r2SCAN, for the best-conducting or the mean polarisation predicts that Pd2TiIn (Fm-3m) (remark: above a zero of ε1 at 1.40 eV that is too damped to count) has an energy of the lowest-lying plasmon mode for the most conducting or the mean polarization of 12.33 eV.
r2SCAN, for the best-conducting or the mean polarisation gives SrTl4 (I4/mmm) an energy of the lowest-lying plasmon mode for the most conducting or the mean polarization of 9.96 eV.
r2SCAN+rVV10, for the best-conducting or the mean polarisation gives Li$_2$SbTe$_9$ (P$\bar{3}$m1) (remark: above a zero of ε1 at 5.33 eV that is too damped to count) an energy of the lowest-lying plasmon mode for the most conducting or the mean polarization of 17.23 eV.
r2SCAN+rVV10, for the best-conducting or the mean polarisation gives C54 NbSi2 (Fddd) an energy of the lowest-lying plasmon mode for the most conducting or the mean polarization of 20.23 eV.
r2SCAN, for the best-conducting or the mean polarisation gives the tantalum niobium carbide TaNbC$_2$ (R$\bar{3}$m) (remark: above a zero of ε1 at 2.50 eV that is too damped to count) an energy of the lowest-lying plasmon mode for the most conducting or the mean polarization of 18.35 eV.
r2SCAN, for the best-conducting or the mean polarisation gives the titanium niobium carbide TiNbC (R3m) an energy of the lowest-lying plasmon mode for the most conducting or the mean polarization of 12.96 eV.
r2SCAN+rVV10, for the best-conducting or the mean polarisation predicts that the barium tantalum sulfide Ba$_2$TaS$_4$ (I4/mmm) has an energy of the lowest-lying plasmon mode for the most conducting or the mean polarization of 1.20 eV.
PBEsol, for the best-conducting or the mean polarisation gives RhTe (P63/mmc) (wavelength: 633, thickness: 10) an energy of the lowest-lying plasmon mode for the most conducting or the mean polarization of 22.67 eV.